First-principles data

Calculations on the sodium strontium lanthanum selenide NaSr2LaSe4 in P2/m, No. 10 (cell parameters taken from NaSr2LaS4) with DFT (PBEsol) yield a lowest optical phonon at the zone centre (negative if imaginary) of 55.87 cm⁻¹.
Calculations on A15 Ti3Pd with r2SCAN meta-GGA yield a volume of 16.1 Å³ per atom.
With r2SCAN meta-GGA, we obtain for CrAsS4 in C2/m (remark: doubtful: it includes the strain energy of another functional's geometry) a formation energy of -0.45 eV per atom.
Calculations on intermetallic Zr2HfIn3 in P4/mmm, No. 123 with PET-OMAD-S (machine-learned potential) yield a formation energy of -0.33 eV per atom.
With r2SCAN+D3(BJ), we obtain for 1T-SiTe2 a density of states within about 0.2 eV of the Fermi level of 0.396 states/eV per atom and a mean Fermi velocity of 5.185 10⁵ m/s.
With r2SCAN meta-GGA, we obtain for MgHg3SSe2Te in Cm, No. 8 ((100) biaxial strain, ε = -2.4%) a lattice constant a of 8.786 Å, a lattice constant b of 8.499 Å, a lattice constant c of 7.335 Å, a density of 6.898 g/cm³, a mean distance to the nearest neighbour of 2.552 Å and a shortest distance from Te to its first shell of neighbours of 2.778 Å.
Calculations on intermetallic Nb3Cr in Immm, No. 71 with MACE-MPA-0 (machine-learned potential) yield a lowest optical phonon at the zone centre (negative if imaginary) of 131.9 cm⁻¹.
With DFT (PBEsol), we obtain for In2Ga2N3Sb in Amm2, No. 38 a lowest optical phonon at the zone centre (negative if imaginary) of 56.65 cm⁻¹.
With HSE12, we obtain for intermetallic PdAl2 in Fm-3m, No. 225 a density of states within about 0.2 eV of the Fermi level of 0.311 states/eV per atom and a mean Fermi velocity of 13.14 10⁵ m/s.
With r2SCAN meta-GGA, we obtain for BaCdS2O8 in R-3, No. 148 a formation energy of -1.99 eV per atom.
Calculations on ZnGa2O4 in Cmcm with HSE06 hybrid DFT yield a formation energy of -1.71 eV per atom.
Calculations on Zn2STe in R3m (+2% biaxial strain in the (10-10) plane) with PET-OMAD-S+D3(BJ) (machine-learned potential) yield a volume of 23.2 Å³ per atom.
With DFT (PBEsol), we obtain for the indium chloride InCl in Cmcm, No. 63 (+1.5% equibiaxial strain in (001), other strain components zero) a lowest optical phonon at the zone centre (negative if imaginary) of 23.08 cm⁻¹.
Calculations on intermetallic MoNi2Al in P4/mmm, No. 123 with BEEF-vdW yield a formation energy of -0.32 eV per atom.
Calculations on the strontium lithium telluride SrLi2Te2 in I4/mmm, No. 139 with HSE06 hybrid DFT yield a calculated smallest direct gap of 2.558 eV.
Calculations on Cu2In2Sn in P-3m1 with DFT (PBEsol) yield a calculated band gap of 0.00 eV.